crystal; space group; functional; result
Ga4 La3 Pt2; C2/m, no. 12; DFT (r2SCAN); "mean Bader effective charge QB of La 1.48 e; mean Bader effective charge QB of Pt -1.57 e; mean Bader effective charge QB of Ga -0.33 e"
Ca1 Cu1 Ge2 O6; C2/c, no. 15; DFT (r2SCAN); "effective mass of holes at 7° to the a-axis 2.5 m_e; hole effective mass along [010] 3.5 m_e; hole eff. mass (7° from ab-plane normal) 19 m_e"
Ge8 Ni7; P2/m, no. 10; DFT (r2SCAN); "nickel 3d density of states at the Fermi energy per eV per nickel atom 0.37; germanium 4s density of states at the Fermi energy per eV per germanium atom 0.041; germanium 4p density of states at the Fermi energy per eV per germanium atom 0.23"
S phase (MgCuAl2); -; DFT (r2SCAN); "average atomic basin volume of magnesium from Bader analysis 6.4 Å³; average atomic basin volume of copper from Bader analysis 28.5 Å³; average atomic basin volume of aluminum from Bader analysis 15.0 Å³"
Cr1 F8 Mn2 Na1; Cmmm, no. 65; r²SCAN+U; "unsigned quadrupole coupling constant (QCC) of Mn 15.7 MHz; highest pure quadrupole resonance frequency of manganese 4.29 MHz; Vzz(Cr) 2.28 ×10²¹ V/m²; EFG asymmetry parameter η at the Cr site 0.09; unsigned quadrupole coupling constant (QCC) of Cr 8.29 MHz; highest pure quadrupole resonance frequency of chromium 4.15 MHz"
Ba2 Po3; P-1, no. 2; r²SCAN+rVV10; "computed Eg^dir 0.77 eV; computed Eg^SOC 0.56 eV"
Li2RhIn; F-43m; DFT (r2SCAN); "stiffness coefficient c11 92.5 GPa; stiffness coefficient c12 70.6 GPa; stiffness coefficient c44 47.7 GPa"
BaPd(NO2)4·H2O; P21/c; DFT (r2SCAN); "mean Bader effective charge QB of Ba 1.72 e; mean Bader effective charge QB of Pd 0.85 e; mean Bader effective charge QB of N 0.49 e; mean Bader effective charge QB of H 0.62 e; mean Bader effective charge QB of O -0.64 e"
Al2 Mn1 Te6 Tl3; C2/m, no. 12; r²SCAN+rVV10; "intraband plasma frequency 2.06 eV; rms band velocity at the Fermi level 3.82 ×10⁵ m/s; interconnect figure of merit ρλ 50.5 ×10⁻¹⁶ Ω m²; smallest principal plasma frequency 1.91 eV; maximum plasma energy ħω_p 2.30 eV; ρλ along the most favorable axis 43.0 ×10⁻¹⁶ Ω m²"
Ac1 B4 Cr3 O12; R32, no. 155; r²SCAN+U; saturation magnetization 0.17 T
Ge1 Rh4 V3; P2_1, no. 4; DFT (r2SCAN); "shortest V–V distance 2.52 Å; minimum V–Ge interatomic distance 2.54 Å; minimum Rh–Ge interatomic distance 2.56 Å"
Ca1 Ni1 Sn4; Cmcm, no. 63; DFT (r2SCAN); "width of the hyperbolic region 0.00 eV; mean imaginary part of the interband dielectric function from 800 to 2500 nm 43"